First-principles data

We ran ωB97M-V//r²SCAN+rVV10 on EtOH adsorbed on fluorinated monoclinic HfO2(-111), with 18.3 F per nm² (coverage 0.76 per nm², intact) (remark: not checked against measurements; the surface is metastable, as it has a lower form; a bond of the surface opens) and found that its adsorption energy (negative if bound) is -1.45 eV.
When a knocked-on silicon atom in Si in Fd3̄m (bonded to 4 Si, 144-atom cell at 0 K, kicked along [0.33 0.32 1], 30° from pointing at a bonded neighbour, on a line that passes 1.2 Å from the Si atom 2.0 Å ahead) is calculated with r²SCAN molecular dynamics, the greatest kinetic energy of any other atom (after a recoil of 6.91 eV) is 2.7 eV, the greatest kinetic energy of any other atom (after a recoil of 9.95 eV) is 3.4 eV, the greatest kinetic energy of any other atom (after a recoil of 11.9 eV) is 4.0 eV, the greatest kinetic energy of any other atom (after a recoil of 14.3 eV) is 4.7 eV, the greatest kinetic energy of any other atom (after a recoil of 17.2 eV) is 5.4 eV and the greatest kinetic energy of any other atom (after a recoil of 20.6 eV) is 6.2 eV.